Compound, Space group, Case, Method, Result
LiTlZnSe2, P3m1, "In substituting for Tl, 25% In", DD-r2SCANH, computed widest gap in the density of states around EF 1.604 eV; computed highest occupied to lowest unoccupied eigenvalue gap 1.604 eV
ordered Cd0.5Hg0.25Zn0.25Te, No. 111, "Zn-site Mn, 1 in 4", DFT (PBEsol), substitution energy 0.91 eV
Al5P2As2Sb, R3m, -, SevenNet-l3i5 (machine-learned potential), elastic stiffness c44 28.11 GPa; Poisson's ratio from the Hill-averaged bulk and shear moduli 0.290; calculated Vickers hardness (empirical relation) 4.727 GPa; polycrystalline longitudinal sound velocity 5.659 km/s; isotropic aggregate VS 3.076 km/s; Debye characteristic temperature from elastic data 356.6 K
CoNiCu6, R3m, "(11-20) surface, 6.2 Å film", r2SCAN meta-GGA, net magnetic moment μ 0.33 μB per atom